Computed values

clean (2×4)-reconstructed (001) surface of InP with mixed dimers, reaction SiH4(g) → SiH3* + H* (dissociative adsorption; SiH3 goes to the P atom and H to the In atom) at the two atoms of one dimer (bare In and bare P), 2.77 nm² cell by r2SCAN+rVV10 -> Si-P internuclear distance across the new bond in the optimized product structure 2.23 Å, H-In internuclear distance across the new bond in the optimized product structure 1.73 Å